Simulation summary

Compound	Symmetry	Case	Theory	Remark	Result
C<sub>4</sub>H<sub>10</sub>N<sub>4</sub>S<sub>2</sub>	P2<sub>1</sub>/c	-	r2SCAN+D3(BJ)-ATM	-	hole mass (harmonic mean over directions) 2.338 m_e
parawollastonite-type CdSiO<sub>3</sub>	-	+2% uniaxial strain along [010]	AM05	doubtful	hole mass (harmonic mean over directions) 2.976 m_e
InGa3Al4N8	P3m1	+1.5% uniaxial strain along [0001]	r²SCAN	-	hole mass (harmonic mean over directions) 0.791 m_e; energy relative to the unstrained cell 2.836 meV/atom; uniaxial stress, positive in tension 5.324 GPa
CaAl2ZrO6	P4/mmm	on the lattice of SrAl2ZrO6	mBJ	-	hole mass (harmonic mean over directions) 0.938 m_e
O6 Se2 Zr1	P-3m1	+1.5% biaxial strain in the (0001) plane	r2SCAN+D3(BJ)	-	hole mass (harmonic mean over directions) 1.892 m_e; energy relative to the unstrained cell 3.911 meV/atom; mean in-plane stress, positive in tension 2.787 GPa
ordered Ga<sub>0.5</sub>Al<sub>0.5</sub>Sb	R3m	-	r²SCAN	-	hole mass (harmonic mean over directions) 0.118 m_e
ordered SrSe<sub>0.25</sub>Te<sub>0.75</sub>	Cmmm	-2.4% uniaxial strain along [100]	GGA-PBEsol	-	hole mass (harmonic mean over directions) 0.339 m_e; energy relative to the unstrained cell 3.089 meV/atom; uniaxial stress, positive in tension -1.214 GPa
Bi1 Ga1 O6 S1	P312	-	r²SCAN	-	hole mass (harmonic mean over directions) 0.615 m_e; shear modulus (Hill average) 76.48 GPa; Young's modulus (Hill average) 199.9 GPa; elastic constant C11 322.4 GPa; elastic constant C12 155.5 GPa; elastic constant C13 100.3 GPa
In1 S1 Sb1	C2/m	-	PBEsol+D3(BJ)	-	hole mass (harmonic mean over directions) 0.543 m_e
Be1 Te1	F-43m	+1.6% biaxial strain in the (111) plane	mBJ	-	hole mass (harmonic mean over directions) 0.340 m_e
scheelite-type CaSeO<sub>4</sub>	-	-	r²SCAN	-	hole mass (harmonic mean over directions) 6.104 m_e
Co1 Cs2 F1 S1 Se1	Cm	+1% uniaxial strain along [11-20]	HSE06	doubtful	hole mass (harmonic mean over directions) 1.276 m_e
Au2 Ge1 O4 Pb1	I222	-	r²SCAN	-	hole mass (harmonic mean over directions) 0.635 m_e
C<sub>32</sub>H<sub>22</sub>CuN<sub>8</sub>O<sub>4</sub>S<sub>4</sub>	P1	at 2 GPa	AK13	doubtful	hole mass (harmonic mean over directions) 3.464 m_e
Ru2As3P	Pm	-	GGA-PBEsol	-	hole mass (harmonic mean over directions) 0.264 m_e; shear modulus (Hill average) 121.2 GPa; Young's modulus (Hill average) 296.2 GPa; Poisson's ratio (Hill average) 0.222; longitudinal speed of sound in a polycrystal 6.543 km/s
corundum-type Ga<sub>2</sub>O<sub>3</sub>	-	-	GGA-PBEsol	-	hole mass (harmonic mean over directions) 1.361 m_e
ordered K<sub>0.5</sub>Li<sub>0.5</sub>NbSe<sub>3</sub>	R3	-	GGA-PBEsol	doubtful	hole mass (harmonic mean over directions) 0.440 m_e
Ba1 Mo1 O4	I4<sub>1</sub>/amd	-	r2SCAN-L	doubtful	hole mass (harmonic mean over directions) 2.804 m_e
Au1 Na1 O4 Sr2	P4/mmm	-	HSE06	doubtful: two programs disagree under PBEsol	hole mass (harmonic mean over directions) 1.346 m_e
Ga1 P1 Si1	R3m	-	GGA-PBEsol	-	hole mass (harmonic mean over directions) 0.257 m_e; shear modulus (Hill average) 55.31 GPa; Young's modulus (Hill average) 136.8 GPa; elastic constant C11 165.9 GPa; elastic constant C12 52.67 GPa
Gd2 O7 Si2	C2/m	-	HSE06	doubtful	hole mass (harmonic mean over directions) 2.295 m_e
CBrN	R3m	-	r2SCAN+D3(BJ)+SOC	-	hole mass (harmonic mean over directions) 1.700 m_e
N	Immm	at 3 GPa	MS0	doubtful	hole mass (harmonic mean over directions) 3.437 m_e
C<sub>8</sub>H<sub>4</sub>Cl<sub>2</sub>N<sub>2</sub>	C2/c	at 1 GPa	LDA	-	hole mass (harmonic mean over directions) 1.653 m_e
As1 Br6 In1 Rb2	R-3	-	r²SCAN	-	hole mass (harmonic mean over directions) 0.035 m_e
Fr3KBr4	Cmmm	-1.5% uniaxial strain along [010]	GGA-PBEsol	doubtful	hole mass (harmonic mean over directions) 1.121 m_e
Al1 Br5 Cd1	Immm	-	r²SCAN	doubtful	hole mass (harmonic mean over directions) 1.546 m_e
Bi1 Ca2 I1	R-3m	on the lattice of Sr2BiI	r²SCAN	-	hole mass (harmonic mean over directions) 0.465 m_e; shear modulus (Hill average) 5.79 GPa; Young's modulus (Hill average) 15.24 GPa; elastic constant C11 34.67 GPa; elastic constant C12 8.46 GPa
C10H14O4Pt	P-1	-	r2SCAN+rVV10+SOC	doubtful	hole mass (harmonic mean over directions) 2.442 m_e
C8H4Cr2Te8P2	Cmce	-	r²SCAN	-	hole mass (harmonic mean over directions) 2.378 m_e
C<sub>3</sub>H<sub>4</sub>I<sub>2</sub>O<sub>2</sub>	P2<sub>1</sub>/c	at 0.5 GPa	rVV10	-	hole mass (harmonic mean over directions) 1.783 m_e
B3 Ga1 N4	Imm2	at 6 GPa	LDA	doubtful	hole mass (harmonic mean over directions) 0.765 m_e